- 4H-SiC [P63mc], Mg on the Si site adjacent to B on the Si site, 4H polytype, charge +1, spin 1, on the quasi-cubic site of Si and the quasi-cubic site of Si, about C1 symmetry, nucleus: C with 3 Si at 1.85 to 1.87 Å and 1 Mg at 2.15 Å, with the most spin: HSE06 ¹³C isotropic hyperfine parameter a_iso 21.2 MHz, dipolar part of the ¹³C hyperfine interaction, (A∥ − A_iso)/2 22.9 MHz, integrated spin magnetization in the atom's Voronoi volume 0.487 electrons, s contribution to the site's PAW-sphere spin magnetisation 0.015 electrons, integrated p spin density inside the atomic PAW sphere 0.262 electrons
- C [Fd-3m], In at a substitutional site, charge +1, spin 1, about C3v symmetry, nucleus: C with 4 C at 1.51 to 1.55 Å, 2.27 Å from the atom with the most spin, mean of 3 alike: PBEsol on HSE06 geometries ¹³C isotropic hyperfine parameter a_iso 7.51 MHz, dipolar part of the ¹³C hyperfine interaction, (A∥ − A_iso)/2 2.10 MHz, integrated spin magnetization in the atom's Voronoi volume 0.030 electrons